r²SCAN+rVV10 predicts that Bi2Au3NaCs2 in No. 160 has a volume of 33.1 Å³/atom. r²SCAN gives PbAgI3 in No. 12 a calculated least direct gap of 2.59 eV.